diamond-cubic Ge (space group Fd-3m), Mg on Ge's site, at the measured lattice, charge -2, Td symmetry
functional: hybrid DFT (HSE06)
remark: the cell may be too small
average Mg–Ge bond length (4 bonds of the defect Mg, 64-site supercell, single k-point): 2.488 angstrom